First-principles data

an independent-particle absorption spectrum (r2SCAN, shifted to HSE06's gap) gives Mg2AgKF6 (P4/mmm, tetragonal) an optical birefringence at 589 nm of 0.002, a 589 nm refractive index of 1.49 and a theoretical absorption onset relative to the band gap of 0.84 eV. an independent-particle absorption spectrum (r2SCAN+rVV10, shifted to HSE06's gap) predicts that delafossite CuTaN2 (R-3m) has an optical birefringence at 589 nm of 0.693, a 589 nm refractive index of 4.21 and a theoretical absorption onset relative to the band gap of 0.22 eV. an independent-particle absorption spectrum (r2SCAN+rVV10, shifted to HSE06's gap) predicts that SnHg2Se4 (I-4, tetragonal) has an optical birefringence at 589 nm of 0.002, a 589 nm refractive index of 3.33 and a theoretical absorption onset relative to the band gap of 0.05 eV. an independent-particle absorption spectrum (r2SCAN+rVV10, shifted to HSE06's gap) predicts that In2Nb3Br9 (C2/m) has an optical birefringence at 589 nm of 0.083, a 589 nm refractive index of 2.73 and a theoretical absorption onset relative to the band gap of 0.07 eV. an independent-particle absorption spectrum (r2SCAN+rVV10, shifted to HSE06's gap) predicts that SnAuKS4 (P-1, triclinic) has an optical birefringence at 589 nm of 0.908, a 589 nm refractive index of 2.46 and a theoretical absorption onset relative to the band gap of 0.45 eV. an independent-particle absorption spectrum (r2SCAN+rVV10, shifted to HSE06's gap) predicts that rubidium trichlorostannate (Cmcm, orthorhombic) has an optical birefringence at 589 nm of 0.190, a 589 nm refractive index of 2.07 and a theoretical absorption onset relative to the band gap of 0.27 eV. an independent-particle absorption spectrum (r2SCAN, shifted to HSE06's gap) predicts that Na3SbS4 (I-43m) has an optical birefringence at 589 nm of 0.000, a 589 nm refractive index of 2.26 and a theoretical absorption onset relative to the band gap of 0.49 eV. an independent-particle absorption spectrum (r2SCAN+rVV10, shifted to HSE06's gap) predicts that Sn3Mo4Te8Cl6 (P312) has an optical birefringence at 589 nm of 1.536, a 589 nm refractive index of 3.95 and a theoretical absorption onset relative to the band gap of 0.20 eV.